At the r²SCAN level, the (110) face of Fe₂Ir in C2/m, #12 (film 7.9 angstroms in thickness) shows a work function φ of 4.34 eV.
According to HSE06, the (001) face of Sc₂Ti₂Sn₂N in I4/mmm, #139 (film 14.7 angstroms in thickness) has a work function φ of 3.48 eV.
At the SevenNet-0 (machine-learned potential) level, LaYMg₅Cd in P4/mmm, #123 shows a volume per atom of 24.8 Å³/atom.
According to r²SCAN, the (010) face of Ca₃PdCu in P2₁/m, #11 (film 8.3 angstroms in thickness) has a work function φ of 2.93 eV.
At the r²SCAN level, a neutral Sb-on-Al antisite defect (next to 1 As and 3 Sb) in InAl₃As₂Sb₂ in R3m, #160 (32-atom host supercell, chemical potentials taken from the elemental phases) (remark: doubtful) shows an E_form of 2.41 eV.
At the PBEsol+DMFT level, Rh at the Nb position in rhombohedral lithium niobate in R3c, #161 (substitution level 1/8) shows a largest long-lived d-shell local moment in the paramagnetic state of 1.352 μB and a largest instantaneous d-shell magnetic moment of 1.850 μB.
At the MACE-MPA-0 (machine-learned potential) level, CuGaSnSiO₆ in R3, #146 shows a bulk modulus B_0 of 169 GPa.
According to HSE06, the (110) face of HfFeRhAl in F4̄3m, #216 (film 6.5 angstroms in thickness) (remark: doubtful) has a work function φ of 4.42 eV.
According to HISS, the (100) face of ScPd₄Au₃ in I4/mmm, #139 (film 4.1 angstroms in thickness) (remark: doubtful) has a density of states within about 0.2 eV of the Fermi energy of 0.201 states/eV per atom.
At the r²SCAN+SOC level, Sn₃As₂S₆ in P3̄, #147 (remark: doubtful) shows an electron effective mass of 0.39 m₀.
At the rVV10 level, Hf₂MoTi₂S₅Se₅ in Cm, #8 shows a ΔE_f of -1.17 eV per atom.
According to HSE06, a neutral La-site vacancy in SrLa₂AlO in P4/mmm, #123 (30-atom host supercell, chemical potentials taken from the elemental phases) (remark: doubtful: it includes the strain energy of another functional's geometry) has an E_form of 0.95 eV.
At the r²SCAN+SOC level, a neutral native Au interstitial in Au₆CuInSn₈ in P3̄m1, #164 (48-atom simulation cell) shows a density of states within about 0.4 eV of the Fermi energy of 0.341 states/eV per atom.
According to rVV10, a 2D form of GeSSe in Pmm2, #25 (N = 3 layers) (remark: doubtful) has a work function φ of 4.57 eV.
According to r²SCAN+rVV10, a sheet of Sn2PtS6 in R-3 (2 layers) has a valence band maximum below the vacuum level of 6.87 eV.
As measured, Li3PO4 (γ, Pnma) has a band gap of 8.0 eV (single crystal). At the HSE06 level, Li3PO4 in I-42m shows a calculated E_gap of 7.93 eV.
According to r²SCAN, the (001) face of MnFe₂ in Fmmm, #69 (film 17.9 angstroms in thickness) (remark: doubtful: it includes the strain energy of another functional's geometry) has a specific surface energy of 2.71 J/m^2.
At the GAM level, CsAgPbF₆ in P312, #149 shows an average electronic part of the relative permittivity of 2.195 and a direction-averaged n(0) of 1.481.
According to PBEsol, a neutral native O interstitial in Sc₃Al₃WO₁₂ in R3, #146 (38-atom host supercell, chemical potentials taken from the elemental phases) has an E_form of 2.37 eV.
At the HSE06 level, NbRu₂NiAl₂ in Amm2, #38 shows a density of states within about 0.2 eV of the Fermi energy of 0.470 states/eV per atom.
According to optB86b-vdW, Ca2Pd3NiAs4 in P-4m2 has a density of states within about 0.4 eV of the Fermi energy of 0.520 states/eV per atom.
According to MACE-MPA-0 (machine-learned potential), the (101̄0) face of Sc₂SbSe in R3̄m, #166 (film 10.2 angstroms in thickness) has a specific surface energy of 0.93 J/m^2.
According to HSE06, the (100) face of MnAl₃ in P4₂/mnm, #136 (film 12.4 angstroms in thickness) has a density of states within about 0.2 eV of the Fermi energy of 0.285 states/eV per atom, a DOS spin polarization near E_F of 22.25 % and a highest spin magnetic moment among all atomic sites of 4.253 μB.
At the r²SCAN+SOC level, TiVMo2N4 in P-6m2 shows a ΔE_f of -1.00 eV per atom.